Compound & Symmetry & Case & Theory & Remark & Result & observed \\
\hline
Bi2NiNb6 & P-62m & - & r2SCAN+rVV10 & - & density of states within about 0.2 eV of the Fermi level 0.856 states/eV per atom & - \\
MnB & Cmcm & - & HSE06 & - & theoretical band gap 0.00 eV & MnB (Pnma): band gap 0 eV (a metal, no gap) \\
Ag2ZnC2O6 & P-3 & - & r2SCAN+rVV10 & - & electron effective mass 0.60 electron masses & - \\
Fe3Co13 & Amm2 & - & PBEsol & - & formation energy 0.03 eV per atom & - \\
FeNiSe4 & P21/c & - & PET-OMat-S (machine-learned potential) & - & shear modulus (Hill average) 64.02 GPa; Young's modulus (Hill average) 159.6 GPa; Poisson's ratio (Hill average) 0.246; longitudinal speed of sound in a polycrystal 5.184 km/s; transverse speed of sound in a polycrystal 3.007 km/s; elastic Debye temperature 387.7 K & - \\
AgSe2O5 & C2/c & - & optPBE-vdW & - & formation energy -0.71 eV per atom & - \\
Sn2VS6 & C2/m & - & r2SCAN+D3(BJ) & - & theoretical band gap 0.00 eV & - \\
IrBaSiO6 & P312 & applied [0001]–[11-20] shear of +6.75% & LDA & - & magnetic moment 0.08 μB per atom & - \\
Lu2GeSe & R-3m & - & PBEsol & - & elastic constant C13 50.74 GPa; elastic constant C33 125.2 GPa; elastic constant C44 67.00 GPa; Poisson's ratio (Hill average) 0.238; longitudinal speed of sound in a polycrystal 3.838 km/s; transverse speed of sound in a polycrystal 2.249 km/s & - \\
Al5Ni2PtCo2 & Amm2 & - & PET-OMat-S (machine-learned potential) & - & bulk modulus 165 GPa & - \\
CrLaC2 & Amm2 & parallel (FM) spin order & PBEsol+SOC & - & largest spin moment on one atom 1.374 μB; largest orbital moment on one atom, in size 0.007 μB & - \\
GaMg2CuTe4 & I-42m & - & PBEsol & - & theoretical band gap 0.90 eV & - \\
CeNI & - & two-dimensional crystal & PBEsol & - & theoretical smallest direct gap 1.282 eV & - \\
GaSbO4 & Pnc2 & - & mBEEF & doubtful & hole mass (harmonic mean over directions) 1.809 m_e & - \\
CuTa & Pm-3m & - & r2SCAN & - & density of states within about 0.2 eV of the Fermi level 0.365 states/eV per atom; mean Fermi velocity 3.352 10⁵ m/s & - \\
Al4InAs4Sb & R3m & +0.5% biaxial strain parallel to (0001) & HSE06 & - & theoretical smallest direct gap 1.300 eV; hole mass (harmonic mean over directions) 0.261 m_e; energy relative to the unstrained cell 0.552 meV/atom; mean in-plane stress, positive in tension 0.724 GPa & - \\